the release of chd from adsorbed Ru(chd)(CO)₃ to give adsorbed Ru(CO)₃, with the chd staying adsorbed, on Ru(101̄5) (chd: 1,3-cyclohexadiene) was studied in r²SCAN+rVV10//rev-vdW-DF2 (remark: the same calculation in rev-vdW-DF2 missed its lab check; the barrier may be far too high, as the path may not begin at the reactant's lowest pose; it probably has a faster way to split; DFT didn't follow the whole path), where its transition-state energy relative to the adsorbed reactant equals 1.11 eV.
the elementary step HCOOH* → HCOO* + H* on Rh(111) precovered with 1.3 cyclopentadienyl groups per nm² (1.57 nm² surface supercell) was studied in optB88-vdW//rev-vdW-DF2 (remark: the same calculation in rev-vdW-DF2 missed its lab check on clean surfaces' barriers), where its transition-state energy relative to the adsorbed reactant equals 0.25 eV and its reverse barrier referenced to the products adsorbed separately equals 1.04 eV.
the reaction RuCp2* → Ru(Cp)* + (Cp)* on Al-terminated RuAl(100) precovered with 2.5 (Cp) per nm² (1.61 nm² surface supercell) was studied in rev-vdW-DF2 (remark: this method missed its lab check on clean surfaces' barriers; only an estimate, as no saddle converged), where its transition-state energy relative to the adsorbed reactant equals 2.86 eV and its transition-state energy relative to the gas-phase reactant equals 2.22 eV.
the cyclo[CCHCHCHCH]* → cyclo[CCCHCHCH]* + H* step on D0₂₃-ZrAl₃(110) (Al termination) was studied in rev-vdW-DF2 (remark: this method missed its lab check), where its transition-state energy relative to the adsorbed reactant equals 0.97 eV.
the bond-breaking step CH₃CH₂OH* → CH₂CH₂OH* + H* on iodine-precovered molybdenum (110), 5.3 I nm⁻² (1.12 nm² surface supercell) was studied in r²SCAN+rVV10//rev-vdW-DF2 (remark: the same calculation in rev-vdW-DF2 missed its lab check on clean surfaces' barriers; the layer rearranges into a higher form than its reference, and a lower one may exist; the barrier may be too high, as the path starts above the reactants' lowest state), where its transition-state energy relative to the adsorbed reactant equals 1.21 eV.
the splitting of surface-bound CH₃I into surface-bound CH₃ and one iodine adatom on the silicon/titanium-terminated (131) face of C54 TiSi₂ (a-axis shortest, c-axis longest) was studied in RPBE//rev-vdW-DF2, where its transition-state energy relative to the adsorbed reactant equals 0.64 eV and its transition-state energy relative to the gas-phase reactant equals 0.18 eV.
the reaction cyclo[C(CH3)(NCH3)N(CH3)Si]* → SiC(CH3)(NCH3)2* on Ni/Si-terminated NiSi(010) (axes b < a < c) was studied in rev-vdW-DF2 (remark: this method missed its lab check; a bond is so stretched that an adsorbate may be little more than its pieces; the barrier may be far too high, as the path may not begin at the reactant's lowest pose), where its transition-state energy relative to the adsorbed reactant equals 0.53 eV.
Within RPBE//rev-vdW-DF2, the reaction Mo(CH3C(CH2)(CH3)N)((CH3)3CN)* → Mo((CH3)3CN)* + CH3C(CH2)(CH3)N* on Si-terminated Mo5Si3(110) is found to have a transition-state energy relative to the adsorbed reactant of 1.24 eV.
CHCHNH* → CHCHN* + H* on the Al-terminated NiAl(100) surface was studied in optB88-vdW//rev-vdW-DF2 (remark: the same calculation in rev-vdW-DF2 missed its lab check), where its transition-state energy relative to the adsorbed reactant equals 1.35 eV.
the conversion of adsorbed Ir(acac)3 into adsorbed Ir(acac)2 plus adsorbed acac on Ir(211) covered beforehand with 5.5 NH per nm² (1.82 nm² cell, acac: acetylacetonate) was studied in r²SCAN+rVV10//rev-vdW-DF2 (remark: the same calculation in rev-vdW-DF2 missed its lab check on clean surfaces' barriers; the layer rearranges into a higher form than its reference, and a lower one may exist; the search may have missed a lower arrangement of the layer; DFT didn't follow the whole path), where its transition-state energy relative to the adsorbed reactant equals 2.15 eV and its transition-state energy relative to the gas-phase reactant equals 0.12 eV.
Within r²SCAN+rVV10//rev-vdW-DF2, Si₃H₈* → SiH₃SiHSiH₃* + H* on Si-precovered Co/Si-terminated CoSi(100) (13.7 Si/nm²) (1.17 nm² surface supercell) (remark: the same calculation in rev-vdW-DF2 missed its lab check on clean surfaces' barriers; the slab's lower magnetic state isn't used) is found to have a transition-state energy relative to the adsorbed reactant of 0.45 eV, a reverse barrier referenced to the products adsorbed separately of 1.61 eV and a transition-state energy relative to the gas-phase reactant of -0.11 eV.
Within optB88-vdW//rev-vdW-DF2, the reaction Co(acac)3* → Co(acac)2* + acac* on Si-terminated CoSi2(111) precovered with 4.0 Si per nm² (1.49 nm² cell, acac: acetylacetonate) (remark: the same calculation in rev-vdW-DF2 missed its lab check on clean surfaces' barriers; DFT didn't follow the whole path) is found to have a transition-state energy relative to the adsorbed reactant of 0.18 eV and a transition-state energy relative to the gas-phase reactant of -1.41 eV.
the decomposition of surface-bound CH₂CNHCH to surface-bound CH₂CNHC and hydrogen adatom on Ni(111) was studied in rev-vdW-DF2 (remark: this method missed its lab check), where its transition-state energy relative to the adsorbed reactant equals 0.77 eV.
CH₃CCH* dissociating to CH₂CCH* + H* on Al/Cu-terminated θ-CuAl₂(101) was studied in optB88-vdW//rev-vdW-DF2 (remark: the same calculation in rev-vdW-DF2 missed its lab check), where its transition-state energy relative to the adsorbed reactant equals 1.55 eV and its transition-state energy relative to the gas-phase reactant equals -0.41 eV.
the splitting of surface-bound SiBr₃Cl into surface-bound SiBr₃ and one chlorine adatom on the molybdenum/silicon-terminated (110) face of tetragonal MoSi₂ was studied in RPBE//rev-vdW-DF2 (remark: the barrier may be too low, as DFT didn't follow the whole path), where its transition-state energy relative to the adsorbed reactant equals 0.36 eV and its transition-state energy relative to the gas-phase reactant equals -0.56 eV.
Within optB88-vdW//rev-vdW-DF2, the reaction Zr(CH3)2Cp2* → Zr(CH3)2(Cp)* + (Cp)* on Si-terminated ZrSi2(021) (axes c < a < b) (remark: the same calculation in rev-vdW-DF2 missed its lab check; the path may rise further; only an estimate, as no saddle converged) is found to have a transition-state energy relative to the adsorbed reactant of 2.23 eV and a transition-state energy relative to the gas-phase reactant of 0.96 eV.